{"compound": "HoScO3", "space_group": "Pnma", "system": "element: O, site: O1", "method": "the Bethe-Salpeter equation for an X-ray absorption spectrum (on r²SCAN's bands)", "remark": "at one of O's 2 sites", "cross-section at the first peak of the O K edge by the Bethe-Salpeter equation [Mb]": 1.61}
{"compound": "AuIn₃O₆", "space_group": "C2/m", "method": "the Bethe-Salpeter equation for an X-ray absorption spectrum (on r²SCAN's bands)", "remark": "at one of O's 2 sites", "cross-section at the first peak of the O K edge by the Bethe-Salpeter equation [Mb]": 1.45}
{"compound": "LaTa₂SbO₉", "space_group": "Cmcm", "method": "the Bethe-Salpeter equation for an X-ray absorption spectrum (on r²SCAN's bands)", "remark": "at one of O's 4 sites", "cross-section at the first peak of the O K edge by the Bethe-Salpeter equation [Mb]": 1.61}
{"compound": "LaCO", "space_group": "C2/m", "method": "the Bethe-Salpeter equation for an X-ray absorption spectrum (on r²SCAN's bands)", "cross-section at the first peak of the O K edge by the Bethe-Salpeter equation [Mb]": 1.30}
{"compound": "delafossite LuAgO2", "space_group": "R-3m", "method": "the Bethe-Salpeter equation for an X-ray absorption spectrum (on r²SCAN's bands)", "cross-section at the first peak of the O K edge by the Bethe-Salpeter equation [Mb]": 1.24}
{"compound": "Ba₂TiOF₆", "space_group": "Cc", "method": "the Bethe-Salpeter equation for an X-ray absorption spectrum (on r²SCAN's bands)", "cross-section at the first peak of the O K edge by the Bethe-Salpeter equation [Mb]": 2.35}
{"compound": "PtIn₆Ge₂O₉", "space_group": "Fm3̄m", "method": "the Bethe-Salpeter equation for an X-ray absorption spectrum (on r²SCAN's bands)", "remark": "at one of O's 2 sites", "cross-section at the first peak of the O K edge by the Bethe-Salpeter equation [Mb]": 2.25}
{"compound": "RbSm(CO3)2", "space_group": "C2/c", "method": "the Bethe-Salpeter equation for an X-ray absorption spectrum (on r²SCAN's bands)", "cross-section at the first peak of the O K edge by the Bethe-Salpeter equation [Mb]": 1.48}